Computed values

According to r²SCAN, RbLaS2 (space group R-3m) has a density of 3.88 g/cm³, an energy above competing phases of -156 meV/atom and a cohesive energy of 4.83 eV/atom.
At the r²SCAN level, LaNiRh2B2 (space group Cmmm) shows a density of 9.10 g/cm³, a cohesive energy of 5.92 eV/atom and a states at Fermi level of 0.318 per eV per atom.
According to r²SCAN, hexagonal Ti3Si (space group No. 194) has a density of 4.61 g/cm³, an energy above competing phases of 59 meV/atom, a cohesive energy of 5.16 eV/atom and a states at Fermi level of 0.82 per eV per atom.
At the r²SCAN level, orthorhombic Pd3Ba4Si5 (space group No. 25) shows a density of 5.46 g/cm³, an energy above competing phases of 175 meV/atom, a cohesive energy of 4.20 eV/atom and a states at Fermi level of 0.69 per eV per atom.
At the r²SCAN level, monoclinic HgBi2Se2Cl4 (space group No. 12) shows a density of 6.18 g/cm³ and a cohesive energy of 2.54 eV/atom.
At the r²SCAN+rVV10 level, NiSnSe (space group Pca21) shows a density of 7.75 g/cm³, a cohesive energy of 4.08 eV/atom and a states at Fermi level of 0.123 per eV per atom.
According to r²SCAN+rVV10, monoclinic ThCN (space group No. 12) has a density of 8.51 g/cm³, an energy above competing phases of 48 meV/atom and a cohesive energy of 7.45 eV/atom.
According to r²SCAN, LuAlB2O6 (space group C2/c) has a density of 6.28 g/cm³, an energy above competing phases of 32 meV/atom and a cohesive energy of 6.86 eV/atom.
According to r²SCAN+rVV10, monoclinic GeBr·H2O (space group No. 8) has a density of 3.20 g/cm³, an energy above competing phases of 51 meV/atom and a cohesive energy of 3.38 eV/atom.
At the r²SCAN level, half-Heusler CdLiAs shows a density of 5.22 g/cm³, an energy above competing phases of -73 meV/atom and a cohesive energy of 2.43 eV/atom.
At the PBEsol level, cubic BiRhDy (space group No. 216) shows a density of 11.14 g/cm³ and a states at Fermi level of 1.01 per eV per atom.
According to r²SCAN+rVV10, Pd6TlTe2 (space group I4mm) has a density of 10.72 g/cm³, an energy above competing phases of 0 meV/atom, a cohesive energy of 4.11 eV/atom and a states at Fermi level of 0.32 per eV per atom.
At the r²SCAN+rVV10 level, TaO2(ClO2) (space group P2) shows a density of 5.20 g/cm³, an energy above competing phases of 247 meV/atom and a cohesive energy of 5.14 eV/atom.
According to r²SCAN+D4, monoclinic TeCl (space group No. 8) has a density of 4.37 g/cm³.
According to r²SCAN, hexagonal InLu2C (space group No. 194) has a density of 9.45 g/cm³, an energy above competing phases of 19 meV/atom, a cohesive energy of 5.26 eV/atom and a states at Fermi level of 0.38 per eV per atom.
According to r²SCAN, cubic SnAg2Mg (space group No. 225) has a density of 7.65 g/cm³, a cohesive energy of 2.71 eV/atom and a states at Fermi level of 0.306 per eV per atom.
At the r²SCAN level, tetragonal Al2Be2Cu2Co3 (space group No. 139) shows a density of 6.71 g/cm³, a cohesive energy of 4.39 eV/atom and a states at Fermi level of 0.18 per eV per atom.
According to r²SCAN, tetragonal Cu2KTe2 (space group No. 139) has a density of 5.42 g/cm³, an energy above competing phases of -7 meV/atom, a cohesive energy of 3.14 eV/atom and a states at Fermi level of 0.34 per eV per atom.
According to r²SCAN, hexagonal Ga3Mo2Ti3H (space group No. 193) has a density of 7.01 g/cm³, an energy above competing phases of 23 meV/atom, a cohesive energy of 4.43 eV/atom and a states at Fermi level of 0.63 per eV per atom.
At the r²SCAN level, triclinic BaP8 (space group No. 2) shows a density of 3.16 g/cm³, an energy above competing phases of 3 meV/atom and a cohesive energy of 3.64 eV/atom.
At the PBEsol level, trigonal Ta2ScC3 (space group No. 164) shows a density of 10.88 g/cm³ and a states at Fermi level of 0.25 per eV per atom.
At the r²SCAN level, hexagonal AlLiB4 (space group No. 191) shows a density of 2.47 g/cm³, an energy above competing phases of 66 meV/atom, a cohesive energy of 5.13 eV/atom and a states at Fermi level of 0.19 per eV per atom.
At the r²SCAN level, orthorhombic CsB2C4 (space group No. 38) shows a density of 3.10 g/cm³, an energy above competing phases of 53 meV/atom, a cohesive energy of 6.25 eV/atom and a states at Fermi level of 0.30 per eV per atom.
According to r²SCAN, triclinic AuLiAs2I8 (space group No. 1) has a density of 4.80 g/cm³, an energy above competing phases of 26 meV/atom and a cohesive energy of 2.09 eV/atom.
At the r²SCAN level, ZrO2 (space group Pca21) shows a density of 5.99 g/cm³, an energy above competing phases of 17 meV/atom and a cohesive energy of 7.52 eV/atom. When ZrO2 (phase not stated) is measured, the density is 6.1 g/cm³ (structural zirconia ceramic) and the cohesive energy is 7.573 eV per atom (heats of formation).
According to vdW-DF3-opt2, SbOI (space group Cmce) has a density of 6.22 g/cm³ and an energy above competing phases of 16 meV/atom.
At the r²SCAN level, tetragonal CuCaN (space group No. 131) shows a density of 4.27 g/cm³ and an energy above competing phases of -68 meV/atom.
According to r²SCAN+rVV10, CdIn4I6 (space group P4/mnc) has a density of 5.66 g/cm³, an energy above competing phases of 3 meV/atom and a cohesive energy of 2.45 eV/atom.
At the r²SCAN level, rhombohedral MoWTiC3 (space group No. 160) shows a density of 9.76 g/cm³, a cohesive energy of 7.28 eV/atom and a states at Fermi level of 0.102 per eV per atom.
At the r²SCAN level, delafossite RhCuO2 shows a density of 7.04 g/cm³, an energy above competing phases of -39 meV/atom and a cohesive energy of 4.56 eV/atom.
At the r²SCAN+rVV10 level, CsSrAsS4 (space group Pnma) shows a density of 3.44 g/cm³, an energy above competing phases of -49 meV/atom and a cohesive energy of 3.83 eV/atom.
At the r²SCAN+rVV10 level, cubic Ir2ZnTe4 (space group No. 227) shows a density of 9.09 g/cm³, an energy above competing phases of 48 meV/atom and a cohesive energy of 4.17 eV/atom.